DFT results

Compound; System; Theory; Remark; Bader charge of the molecule [e]; Longest bond length in the molecule [Å]; Largest displacement of an atom of the glass [Å]; Strain energy of the glass [eV]
Si₃₀B₈O₇₂ model of borosilicate glass with four B for every 15 Si; one H2O molecule, at one cell's bottleneck, in a ring of 6 Si, 4 B and 10 O atoms, centred 1.55 Å from the nearest atom of the undisturbed glass, closest contact H to O 1.86 Å, at the transition state; r2SCAN+rVV10; "the glass is a bond-switching model; a lower path may be missing"; 0.00; 0.972; 1.07; 0.50
amorphous GeSe₂ network; one CO2 molecule, at one cell's lowest site, centred 3.14 Å from the nearest atom of the undisturbed glass, closest contact C to Se 3.28 Å, at rest; r2SCAN+rVV10; a learned potential made the glass; -0.07; 1.172; 0.18; 0.02
amorphous As₂Se₃ network; one H2O molecule, at one cell's bottleneck, centred 2.18 Å from the nearest atom of the undisturbed glass, closest contact H to Se 2.28 Å, at the transition state; r2SCAN+rVV10; a learned potential made the glass; -0.05; 0.978; 1.06; 0.33